Computed values

Compound  Space group  Case  Theory  Remark  Result
Hf2N4NbTi(11-20) surface  R3m  7.8 Å thick film  DFT (PBEsol)  -  N(E) within ~0.2 eV of E_F 0.494 states/eV per atom
Ti4C2O  C2/m  (001) surface, 9.2 Å film  r2SCAN meta-GGA  -  N(E) within ~0.2 eV of E_F 0.708 states/eV per atom
Al4Cu(10-11) surface  R-3m  9.7 Å thick film  OFR2  -  N(E) within ~0.2 eV of E_F 0.361 states/eV per atom
MoTa2(100) surface  P4/nmm  8.0 Å thick film  DFT-LDA  -  N(E) within ~0.2 eV of E_F 1.066 states/eV per atom
BaSrAu4  Immm  (100) surface, 7.1 Å film  HSE06 hybrid DFT  -  N(E) within ~0.2 eV of E_F 0.249 states/eV per atom
Cu7Zn2  P-62m  (10-10) surface, 18.0 Å film  HSE06 hybrid DFT  doubtful  N(E) within ~0.2 eV of E_F 0.230 states/eV per atom
La5NiTe2(010) surface  Pbam  6.3 Å thick film  HSE06 hybrid DFT  -  N(E) within ~0.2 eV of E_F 0.947 states/eV per atom
ordered Sn0.5Ge0.5  Pmma  -  HSE06 hybrid DFT  -  N(E) within ~0.2 eV of E_F 0.034 states/eV per atom
Pd2Te2SeS  P21  (100) surface, 12.2 Å film  r2SCAN meta-GGA  -  N(E) within ~0.2 eV of E_F 0.390 states/eV per atom
InScZr(100) surface  I4mm  8.2 Å thick film  r²SCAN+D3(BJ)  -  N(E) within ~0.2 eV of E_F 1.032 states/eV per atom
Nb4Sn2V  R-3m  -  HSE06 hybrid DFT  -  N(E) within ~0.2 eV of E_F 0.425 states/eV per atom; spin polarisation near the Fermi level 36.78 %; largest single-site spin moment (m_max) 1.992 μ_B
CaGa2Mg5(010) surface  Immm  12.6 Å thick film  HSE06 hybrid DFT  doubtful  N(E) within ~0.2 eV of E_F 0.344 states/eV per atom
Ba2O  P4/nmm  (100) surface, 10.1 Å film  r2SCAN meta-GGA  doubtful  N(E) within ~0.2 eV of E_F 0.800 states/eV per atom
C5Ta3W2(010) surface  Immm  6.6 Å thick film  HSE06 hybrid DFT  -  N(E) within ~0.2 eV of E_F 0.363 states/eV per atom
MnCu4S5  I-4  -  HSE06 hybrid DFT  -  N(E) within ~0.2 eV of E_F 0.276 states/eV per atom; spin polarisation near the Fermi level 96.14 %; largest single-site spin moment (m_max) 3.151 μ_B
CuInPd2(11-20) surface  P3m1  5.8 Å thick film  HSE06 hybrid DFT  -  N(E) within ~0.2 eV of E_F 0.372 states/eV per atom
Au2CuTi(110) surface  P4/mmm  4.2 Å thick film  HSE06 hybrid DFT  -  N(E) within ~0.2 eV of E_F 0.315 states/eV per atom; spin polarisation near the Fermi level 22.27 %
AuTa2(010) surface  Fmmm  10.6 Å thick film  HSEsol  -  N(E) within ~0.2 eV of E_F 0.682 states/eV per atom
BaMgAu2Zn  I-4m2  (100) surface, 6.5 Å film  HSE06 hybrid DFT  -  N(E) within ~0.2 eV of E_F 0.359 states/eV per atom
Ga3Hf3NiRh2(10-10) surface  P-62m  18.4 Å thick film  HSE06 hybrid DFT  -  N(E) within ~0.2 eV of E_F 0.387 states/eV per atom
AgAu2(100) surface  Pnma  11.6 Å thick film  HISS  -  N(E) within ~0.2 eV of E_F 0.255 states/eV per atom
Co2Ni8Zn(100) surface  C2/m  18.2 Å thick film  HISS  doubtful: the cells may be in different spin or electronic states, so their differences needn't come from the stated change  N(E) within ~0.2 eV of E_F 0.168 states/eV per atom; spin polarisation near the Fermi level 9.15 %; largest single-site spin moment (m_max) 2.363 μ_B
BNi6Y2(111) surface  Fm-3m  13.4 Å thick film  HSE06 hybrid DFT  doubtful: the average over energy may be far from the value at the Fermi level itself, and can even change the other way  N(E) within ~0.2 eV of E_F 0.403 states/eV per atom
GaRhZn2  P63/mmc  -  r²SCAN+SOC  -  N(E) within ~0.2 eV of E_F 0.438 states/eV per atom
Fe5Ni3PdPt(110) surface  P4mm  5.5 Å thick film  r2SCAN meta-GGA  -  N(E) within ~0.2 eV of E_F 0.843 states/eV per atom; largest single-site spin moment (m_max) 3.343 μ_B
AuPt3Zn4(110) surface  P4/mmm  10.1 Å thick film  DFT (PBEsol)  doubtful  N(E) within ~0.2 eV of E_F 0.390 states/eV per atom
RhSnSr(100) surface  P4/nmm  13.4 Å thick film  DFT (PBEsol)  -  N(E) within ~0.2 eV of E_F 0.671 states/eV per atom
Au2LaNi  Cmcm  -  vdW-DF-C09  -  N(E) within ~0.2 eV of E_F 0.540 states/eV per atom
AgCuMg  P4/nmm  -  r²SCAN+SOC  -  N(E) within ~0.2 eV of E_F 0.297 states/eV per atom
Zr2PdH2  -  (100) film, about 8 Å thick, with F for the outermost H  DFT (PBEsol)  -  N(E) within ~0.2 eV of E_F 0.724 states/eV per atom
FN2Sr2  C2/c  -  r2SCAN meta-GGA  -  N(E) within ~0.2 eV of E_F 0.311 states/eV per atom
Zr2TiN  Immm  -  vdW-DF3-opt2  -  N(E) within ~0.2 eV of E_F 0.802 states/eV per atom; avg. Fermi velocity v_F 2.806 10⁵ m/s